According to r2SCAN on HSE06 geometries, Ca on the Y site adjacent to Ge on the Y site (Ca_Y–Ge_Y) in cubic Y2O3 (charge +2, spin 1, on the Y site with 6 O at a mean 2.28 Å and the Y site with 6 O at a mean 2.28 Å, about C1 symmetry, nucleus: Ge with 4 O at 1.78 to 1.80 Å, part of the defect, 2.91 Å from the atom with the most spin) has a quadrupole coupling eQVzz/h of ⁷³Ge of 11.9 MHz and a net spin on the atom (in its Voronoi cell) of -0.008 electrons.
At the DD-PBE0 on HSE06 geometries level, Ir on the Ge site (Ir_Ge) in rutile GeO2 (charge +1, spin 1, about D2h symmetry, nucleus: Ge with 6 O at 1.87 to 1.95 Å, 3.47 Å from the atom with the most spin, mean of 4 alike) shows a quadrupole coupling eQVzz/h of ⁷³Ge of 19.3 MHz and a net spin on the atom (in its Voronoi cell) of -0.001 electrons.